Crystal; Case; Functional; Remark; Threshold recoil energy [eV]; Threshold recoil energy normalized to the frozen-atom removal energy
OH-bearing amorphous SiO2 in reconstructed form, with OH exchanged for Cl at 0.7 per nm²; recoil ejection of Cl from the surface, kick along the outward normal to the Cl atom, which has 1 Cl-Si bond to the surface and lies 0.81 Å below the highest atom, 1.45 nm² cell at 0 K; r2SCAN molecular dynamics; "not checked against measurements; a learned potential made the glass"; 6.20; 1.23
aminated monoclinic HfO2(001), with 3.8 bridging NH2 and 3.8 bridging OH per nm², then modified (NH2 replaced by Br: 2.8 per nm²); recoil ejection of Br from the surface, kick along the outward normal to the Br atom, which has 2 Br-Hf bonds to the surface and lies 0.15 Å below the highest atom, 1.06 nm² cell at 0 K; r2SCAN molecular dynamics; "not checked against measurements; it probably comes clear as an ion, and the cost of making it neutral is counted"; 5.90; 1.20